DFT results

* Ga₄BiTa₇C₄ (#8), dopants close together: SevenNet-l3i5 (machine-learned potential) pair association energy (negative favors association) -1.207 eV
* CdPo (F-43m), (110) surface, 7.1 Å film: N12-SX IP 5.06 eV
* (100) GaPd₇As₂ surface (#139), t_film = 5.9 Å: GGA-PBEsol specific surface energy 1.30 J m⁻²
* (112̄0) Bi₂UO₆ surface (#164), t_film = 5.8 Å: GGA-PBEsol calculated energy band gap 1.55 eV
* Sn₃Nb₂S₆Se₄ (#1): r2SCAN+D3(BJ) lattice parameter a 3.641 angstrom, lattice parameter b 5.933 angstrom, c-axis length 16.65 angstrom
* Ti (P6/mmm), Rh substituting for Ti (11-fold site), 1 in 36: PET-MAD-S 1.6 (machine-learned potential) substitution energy -1.29 eV
* AlAu₄Ag₄ (#8): DFT-LDA DOS near E_F (about ±0.4 eV) 0.289 states/eV per atom
* NbZr₃O (#166): GGA-PBEsol DOS near E_F (about ±0.4 eV) 0.866 states/eV per atom
* VIn3O6 (R3): MACE-MPA-0 (machine-learned potential) shear sound speed (polycrystalline) 3.041 km/s, elastic-constant Debye temperature T_D 438.0 K
* CdLiAgSiSe₄ (#82): optB86b-vdW electron effective mass 0.16 m₀
* InS (R-3m), sheet, 3 layers: PET-MAD-S 1.6+D3(BJ) (machine-learned potential) cleavage energy 0.32 J m⁻²
* CoIr (#164): DFT-LDA DOS near E_F (about ±0.2 eV) 1.023 states/eV per atom, avg. Fermi velocity v_F 3.779 10⁵ m/s, spin polarisation in the vicinity of the Fermi level 1.20 %, largest on-site spin moment 1.480 Bohr magnetons
* RuV₃ (#63): r²SCAN lattice parameter a 5.965 angstrom, lattice parameter b 8.386 angstrom, c-axis length 4.207 angstrom, density ρ 8.013 g/cm3, mean nearest-neighbour distance 2.540 angstrom, shortest nearest-neighbor distance 2.536 angstrom
* BaBi2F12 (P-1), sheet, 1 layer: r2SCAN+D4 ΔH_f -2.49 eV per atom
* LaRh2P2 (P4/nmm), (100) surface, 12.5 Å film: vdW-DF3-opt2 DOS near E_F (about ±0.2 eV) 0.393 states/eV per atom
* Ta (tantalum metal) (#229), substitutional Hf, 1 out of 32: BEEF-vdW DOS near E_F (about ±0.4 eV) 1.364 states/eV per atom
* Zn₄CdSe₂Te₃ (#160): Stillinger-Weber (force field) elastic stiffness constant C44 21.70 GPa, Poisson's ratio (Voigt–Reuss–Hill average) 0.321, longitudinal wave velocity of the polycrystalline aggregate 4.072 km/s, shear sound speed (polycrystalline) 2.089 km/s, elastic-constant Debye temperature T_D 232.4 K
* NiPd₂SiGe₃ (#8): r²SCAN cell volume per atom 16.0 Å³/atom
* Zr₄HfSSe₉ (#8): rev-vdW-DF2 (remark: doubtful: the gap is so narrow that the bands may be inverted) hole effective mass (harmonic mean over directions) 0.549 m₀
* Zn2PN3 (Cmc21), Sb substituting for N (next to 1 P), 1 in 18: GGA-PBEsol substitution energy 5.71 eV
* AlVSc₂O₆ (#146), Ge at the Al position, 1 out of 4: optPBE-vdW net magnetic moment of the simulation cell (spin only) 9.001 Bohr magnetons, largest on-site spin moment 2.003 Bohr magnetons
* Bi₅SbS₄Te₅ (#8): DFT-LDA (remark: doubtful) electron effective mass 0.15 m₀
* (010) ZrCu₂Rb₂S₄ surface (#12), t_film = 7.6 Å: DFT-LDA (remark: doubtful: it includes the strain energy of another functional's geometry) specific surface energy 0.62 J m⁻²
* Ir₂TaScCa (#119): r²SCAN cell volume per atom 20.9 Å³/atom
* Tl₂AgNaF₆ (#146), Cd at the Tl position (6-fold site), 1 out of 6: MS0 (remark: doubtful) calculated width of the largest electronic gap close to E_F 1.284 eV
* FeTaB₄ (#191): r²SCAN cell volume per atom 8.0 Å³/atom
* Sr₆Sb₃O₂, slab cut parallel to the (101) plane, ~15 Å thick, indexed on the ordered crystal's axes, outermost O replaced by N: r²SCAN DOS near E_F (about ±0.2 eV) 0.792 states/eV per atom
* modified spinel zinc silicate: r2SCAN+rVV10 calculated width of the largest electronic gap close to E_F 2.979 eV, calculated occupied-unoccupied gap 2.979 eV; vs measured: Zn2SiO4 (willemite, R-3): band gap 5.4 eV
* ScCrO3 (Pnma), (001) surface, 5.0 Å film: r²SCAN (remark: not the ground state) E_vac − E_CBM 3.58 eV
* RhIn4 (P4/mmm), (001) surface, 12.0 Å film: DFT-LDA calculated energy band gap 0.00 eV
* CrIrSc₂O₈ (#65), neutral antisite Ir on the Sc sublattice, 24-atom supercell, referenced to the pure elements: GGA-PBEsol (remark: doubtful) E_f 5.87 eV
* Sc2Ir3Zn (P-3m1), (11-20) surface, 13.3 Å film: r²SCAN DOS near E_F (about ±0.2 eV) 0.507 states/eV per atom